## B2O11Sn4 (space group No. 13)
HSE06 results
calculated minimum vertical gap between the valence and conduction bands: 3.41 eV
calculated band gap in the presence of spin-orbit coupling: 3.29 eV

## Ca12O25Te4 (space group No. 1)
r2SCAN results
enthalpy of formation: -2.52 eV per atom